DFT results

At the transition-state theory on optB88-vdW//r²SCAN+rVV10 level, the reaction [CH3S]* + MoCl5 → Cl* + [CH3S]MoCl4 at a full inhibitor layer of methanethiol (bound by MeSH → CH3S* + ½ H2; 8.1 per nm²), less one molecule per cell, on bare W(110) (1.48 nm² cell, gas at 10 Pa) (remark: not checked against measurements; each molecule is taken to wait as the bound ion; from a constrained structure, not a true saddle; the products lie above the transition state; the reference layer relaxed to a lower form; with estimated vibrations) shows a log10 of the fraction of impinging molecules that react at 400 °C of -1.9.